| crystal | space group | system | method | remark | result |
|---|---|---|---|---|---|
| rhombohedral LaClAt₂ | R3m, No. 160 | - | r²SCAN+D3(BJ) | - | hole eff. mass (directional harmonic avg.) 0.533 m_0 |
| orthorhombic MgCdZn₂Te₄ | Amm2, No. 38 | - | EV93 | - | hole eff. mass (directional harmonic avg.) 0.309 m_0 |
| monoclinic ScOI (scandium oxyiodide) | C2/m, No. 12 | - | rVV10 | - | hole eff. mass (directional harmonic avg.) 0.713 m_0 |
| trigonal LaTaN₂O | P3₂21, No. 154 | - | AM05 | - | hole eff. mass (directional harmonic avg.) 1.104 m_0; ΔE relative to Fmmm -25.35 meV per atom |
| Fr3HI2 | P-3m1 | - | r2SCAN meta-GGA | doubtful | hole eff. mass (directional harmonic avg.) 8.231 m_0 |
| rhombohedral COTe | R3m, No. 160 | under uniaxial strain of +1% in the [11-20] direction | TASK | doubtful | hole eff. mass (directional harmonic avg.) 2.128 m_0 |
| triclinic C₄H₅BrIN₃ | P-1, No. 2 | - | r²SCAN+D3(BJ) | doubtful | hole eff. mass (directional harmonic avg.) 5.794 m_0 |
| C20H28O4 | P-1 | - | rVV10 | doubtful: the cell isn't fully relaxed | hole eff. mass (directional harmonic avg.) 5.365 m_0 |
| tetragonal Li₂MnSnSe₄ | I-4, No. 82 | (110) plane strained biaxially by +3%, remaining dimensions unchanged | r2SCAN meta-GGA | doubtful | hole eff. mass (directional harmonic avg.) 0.934 m_0 |
| tetragonal SrCu₂SiS₄ | P-42c, No. 112 | under 3 GPa pressure | DFT (PBEsol) | - | hole eff. mass (directional harmonic avg.) 1.261 m_0 |
| trigonal Cd₅ZnS₃Se₃ | P3m1, No. 156 | - | TPSS | - | hole eff. mass (directional harmonic avg.) 0.289 m_0 |
| tetragonal Bi₃O₄Br | P4/mmm, No. 123 | - | vdW-DF3-opt2 | - | hole eff. mass (directional harmonic avg.) 2.961 m_0; VRH shear modulus G 34.47 GPa; modulus of elasticity (Hill average) 88.33 GPa; C11 143.0 GPa; C12 81.42 GPa |